Calculated properties

Q: What does r²SCAN+U give for SrCo3O(PO4)3 in P21/m?
A: The elastic modulus c44 is 30.9 GPa, the elastic modulus c55 is 41.1 GPa, the elastic modulus c66 is 47.9 GPa, the elastic modulus c15 is -16.9 GPa, the elastic modulus c25 is -5.4 GPa and the elastic modulus c35 is -6.4 GPa.

Q: What does r²SCAN give for LuNbO4 (lutetium orthoniobate) in #12?
A: The average Bader charge of Lu is 2.23 e, the average Bader charge of Nb is 2.86 e and the average Bader charge of O is -1.27 e.

Q: What does r²SCAN+rVV10 give for NaAcSn2Br8 (sodium actinium tin bromide) in #10?
A: The calculated SOC-corrected minimum direct gap is 2.73 eV.

Task: estimate the r²SCAN result for the Ba-Rh-Ag compound Ba8Rh3Ag2 in #12.
Answer: average Bader volume of Ba 39.3 Å³, average Bader volume of Rh 41.8 Å³ and average Bader volume of Ag 50.3 Å³

Task: estimate the r²SCAN result for Li4Ba3As4 in Immm.
Answer: band gap pressure coefficient -22.5 meV/GPa, calculated change in band gap per unit volumetric strain 0.86 eV, calculated volume deformation potential of the minimum direct band gap 0.83 eV and K 38.4 GPa

Task: estimate the r²SCAN+U result for Co2MnFe3(PO4)6 in R3.
Answer: P–O nearest-neighbor distance 1.50 Å, Mn–O nearest-neighbor distance 1.85 Å, Fe–O nearest-neighbor distance 1.90 Å and Co–O nearest-neighbor distance 2.04 Å

Q: What does r²SCAN+rVV10 give for Tl4SnSe3 (thallium tin selenide) in #140?
A: The real part ε_1 of the complex permittivity for 633 nm light is 21 and the imaginary part of the relative permittivity at 633 nm is 17.

Q: What does r²SCAN give for the La-Cu-Au compound La6Cu2Au in #71?
A: The cell volume per atom is 29.5 A^3/atom.

Q: What does r²SCAN give for the Mn-Ga compound MnGa in #12?
A: The modulus of elasticity in shear is 52.1 GPa, the Young's modulus of elasticity is 132 GPa, the lateral contraction ratio ν is 0.26, the D_calc is 7.24 g/cm³, the K is 92.2 GPa and the elastic anisotropy (universal index) is 1.6.

Q: What does r²SCAN with spin–orbit coupling give for ScFeBC in P4/nmm?
A: The spin magnetization μ₀M is 0.54 T.

Q: What does r²SCAN give for the Zr-Pt-Au compound Zr2PtAu in #11?
A: The R(450 nm) is 43 %, the R(550 nm) is 51 %, the R(633 nm) is 54 % and the R(650 nm) is 54 %.

Q: What does r²SCAN give for Ba2NbOS3 in Immm?
A: The S 3p orbital occupancy per atom is 5.0 and the S 3p-band center vs. E_F (occupied states) is -3.03 eV.

Task: estimate the r²SCAN with spin–orbit coupling result for K3GeO3NH2 in #2.
Answer: r2SCAN+SOC band gap 3.97 eV

Task: estimate the r²SCAN+rVV10 result for PdY4TeSe2 in #10.
Answer: average interband ε₂ between 800 and 2500 nm 21

Q: What does r²SCAN give for Zr5Sb (zirconium antimonide) in #12?
A: The CIELAB lightness L* is 78, the CIELAB a* is 3, the CIELAB yellow-blue coordinate b* is 1 and the colour coordinate C* (CIELAB) is 3.

Task: estimate the r²SCAN result for Cs2CaTe2O6 in #166.
Answer: formation energy -1.84 eV per atom

Q: What does r²SCAN give for MgSbAsO6 in P-31c?
A: The modulus of elasticity in shear is 79.8 GPa, the Young's modulus of elasticity is 201 GPa, the lateral contraction ratio ν is 0.26, the D_calc is 5.42 g/cm³, the K is 128 GPa and the elastic anisotropy (universal index) is 0.65.

Task: estimate the r²SCAN result for BaIn7Sn5 in Imm2.
Answer: shortest In–In distance 3.03 Å, In–Sn nearest-neighbor distance 3.10 Å and Ba–In nearest-neighbor distance 3.68 Å

Q: What does r²SCAN give for PdTi3S6 in P-31c?
A: The modulus of elasticity in shear is 36.2 GPa, the Young's modulus of elasticity is 92.6 GPa, the lateral contraction ratio ν is 0.28, the D_calc is 4.06 g/cm³, the K is 68.7 GPa and the elastic anisotropy (universal index) is 1.4.

Task: estimate the r²SCAN result for the Nb-W-Ga compound Nb14WGa in #123.
Answer: ρλ figure of merit along the worst transport axis 7.84 ×10⁻¹⁶ Ω m²

Task: estimate the r²SCAN result for the Nb-Ru-Ir compound NbRu2Ir in #123.
Answer: average Bader volume of Nb 11.6 Å³, average Bader volume of Ru 14.8 Å³ and average Bader volume of Ir 17.3 Å³

Task: estimate the r²SCAN result for GaBaON in #29.
Answer: splitting of the top two valence bands 0.27 eV

Q: What does r²SCAN+rVV10 give for LaYAs (lanthanum yttrium arsenide) in #139?
A: The electric field gradient V_zz at As is -1.05 ×10²¹ V/m², the arsenic electric field gradient (EFG) asymmetry parameter is 0.00, the As quadrupolar coupling constant C_Q (absolute value) is 7.89 MHz and the highest ν_NQR(As) is 3.95 MHz.

Q: What does r²SCAN give for ZrFe6Ge6 in P6/mmm?
A: The elastic modulus c11 is 272 GPa, the elastic modulus c12 is 79.0 GPa, the elastic modulus c13 is 69.4 GPa, the elastic modulus c33 is 321 GPa and the elastic modulus c44 is 72.1 GPa.